We ran PBE0-D4//rev-vdW-DF2 on the sublimation 1/2 Ti2(iPr-amd)2Cl6(s) → TiC8Cl3H17N2(g) (crystal of discrete molecules packed in P21/c, 2 f.u. in the primitive cell) (remark: the same calculation in rev-vdW-DF2 missed its lab check on differences between like compounds) and found that its vibrationless sublimation energy Δ_subE at 0 K is 104.3 kJ/mol and its Δ_subH at 298 K is 100.2 kJ/mol.

When an In atom (neighbours O at 2.10, 2.14, 2.16, 2.43 and 2.44 Å; nearest metal Ga at 2.90 Å; 3.36 Å from the defect) with the most spin in its sphere at an O vacancy holding one H (charge 0; as H on metal; the missing O was bonded to 1 In and 2 Ga; nearest metals Ga at 1.7 Å, Ga at 1.9 Å, Ga at 3.0 Å, Ga at 3.2 Å and In at 3.3 Å) in amorphous In-Ga oxide (In:Ga = 1:2) is calculated with r2SCAN meta-GGA (remark: not checked against measurements; a learned potential made the glass; it may ionize in a larger cell; this method's Ga and In couplings were 30 to 70% too small in two measured radicals; the isotropic part lacks core polarization; this form is never the stable one in HSE06), the Fermi contact term for ¹¹⁵In is 2703 MHz, the smallest-magnitude principal value of the ¹¹⁵In hyperfine tensor is 2649 MHz, the second-strongest principal hyperfine coupling to the indium-115 nucleus is 2656 MHz and the ¹¹⁵In hyperfine coupling tensor principal component (largest in magnitude) is 2805 MHz.

When the reaction O(surface) + H2S(g) → S(surface) + H2O(g) on initially bare tetragonal SrTiO3(001), TiO2-ended, after replacing 2.5 O per nm² by S (simulation cell with a 1.21 nm² cross-section parallel to the surface) is calculated with HSE06//r²SCAN+rVV10 (remark: not checked against measurements; a rebuilt layer, which a real surface needn't reach), the avg. reaction energy, zero to current coverage is -0.70 eV and the interval-averaged reaction energy (coverage from 0.8/nm² to the current coverage) is -1.08 eV.

We ran r2SCAN meta-GGA on a complex of a substitutional Na impurity at the Ca site and a substitutional La impurity at the Ca site in CaF2 (Fm-3m) (most stable configuration of each charge state) (remark: not checked against measurements) and found that its relaxation volume of the defect with charge +1, electron chemical potential at the VBM is 12.1 Å³ and its relaxation volume in charge state +1 with the Fermi level at the conduction band minimum is 22.8 Å³.

When Ru(10-10) with one Ru atom 0.7 Å below the surface replaced by Co is calculated with rev-vdW-DF2 (remark: its moment differs between functionals, so its structure may too), the change in the slab's magnetic moment is 2.1 Bohr magnetons.

We ran r2SCAN meta-GGA on an ordered alloy with Al on 1 of 8 In sites in InP (F-43m) (charge-neutral In7AlP8 cell with F-43m symmetry, sheared on the (111) plane in the [11-2] direction, remaining stresses relaxed to zero) (remark: on a coarse k-mesh that may miss the band edges) and found that its band gap at the r2SCAN peak stress (highest occupied to lowest unoccupied level, zero if the solute adds carriers) is 0.10 eV.

When a complex of H at an interstitial site and a substitutional Ti impurity at the Al site in 2H-AlN (charge -2, spin 1, about Cs symmetry, nucleus: Ti with 1 H at 1.76 Å and 4 N at 2.11 to 2.19 Å, part of the defect and with the most spin) is calculated with r²SCAN on HSE06 geometries, the atomic spin population (Voronoi partitioning) is 1.460 electrons.

We ran ωB97X-D3(BJ) on the reactant complex of the gas-phase protolysis WO(OH)2Cl2 + H2O → WO(OH)3Cl + HCl (singlet) and found that its scissile W–Cl bond distance is 2.34 Å, its Mayer bond index of the W-Cl bond that the reaction cleaves is 1.01, its scissile H–O bond distance is 0.97 Å, its Mayer bond index of the H-O bond that the reaction cleaves is 0.95, its d(W–O) for the bond formed by the reaction is 2.45 Å and its MBO(W–O) for the bond formed during the reaction is 0.26.

We ran r2SCAN meta-GGA on Zn_Rh at the Σ3 (112)[1-10] STGB in CsCl-type RhAl (most energetically favourable site, 1 impurity atom per 0.87 nm²) and found that its minimum Zn-Rh distance from the solute is 2.56 Å, its minimum Zn-Al distance from the solute is 2.63 Å, its Q_Bader(Zn solute) is -0.30 e and its site volume of the Zn solute from Voronoi tessellation is 14.2 Å³.

We ran ωB97M-V//r²SCAN+rVV10 on the reaction CH3* + H* → CH4(g) (recombinative desorption) at two bonded surface atoms (Ga-CH3 and Sb-H) on otherwise clean (110)-oriented GaAs surface (cell cross-section 1.35 nm² parallel to the surface) (remark: not checked against measurements) and found that its overall reaction energy, products separated is -0.37 eV, its E_rxn, adsorbed final state, no desorption is -0.58 eV and its E_des of the gaseous product is 0.21 eV.

We ran CCSD(T)//ωB97X-D3(BJ) on the vapor-phase conversion of ZrCl4 and SiF4 into ZrCl3F and SiClF3 by exchange of ligands (remark: not checked against measurements; part of the path wasn't followed, so the barrier may be higher; its basis overbinds saddles with such heavy atoms, so the barrier is probably too low) and found that its enthalpy of the singlet transition state relative to the separated reactants at 298 K is 76.0 kJ/mol.

When a complex of a substitutional Na impurity at the Zn site and a substitutional F impurity at the O site in wurtzite ZnO (charge 0, Cs symmetry, atom: the defect's Na, with 3 O and 1 F as neighbours) is calculated with r2SCAN meta-GGA, the highest local vibrational mode (LVM) frequency with only this atom allowed to move is 291 1/cm, the middle principal Einstein frequency of the atom with the rest of the lattice held fixed is 276 1/cm and the Einstein wavenumber along the softest principal axis (all other atoms fixed) is 258 1/cm.